Calculated properties

W thermal ALD on W(110) with WOCl4 as the precursor and CH3OH as the co-reactant, doses: 10 Pa for 2 s then 100 Pa for 10 s, with 5 s purges / a mean-field microkinetic model on RPBE//rev-vdW-DF2 (worse than guessing on published processes) (remark: this model missed its lab check; etching; that may be false, as this functional puts deposition too far uphill; etching may be this functional's error) / net W deposition per ALD cycle at 400 °C: -0.48 atoms/nm²